First-principles data

At the r²SCAN on HSE06 geometries level, a Mg_Si center in 4H-SiC (4H polytype, charge +1, spin 3/2, on the quasi-cubic site of Si, about C3v symmetry, nucleus: C with 4 Si at 1.88 to 1.90 Å, 2.91 Å from the atom with the most spin, mean of 6 alike) (remark: in a test radical the isotropic part was over 25% off the all-electron value) shows a ¹³C isotropic hyperfine parameter a_iso of 4.92 MHz and an axial component b of the carbon-13 hyperfine tensor (A∥ = a + 2b) of 2.40 MHz.